First-principles data

CdO2Pb in P4/nmm was studied in HSE03, where its calculated band gap equals 2.09 eV. Within GFN1-xTB (tight binding), SSeTi in P-3m1 ([1-100] axis strained uniaxially by +1%) (remark: doubtful: it relaxed to a cell whose proportions differ from the given one's by over 8%) is found to have a calculated band gap of 0.00 eV.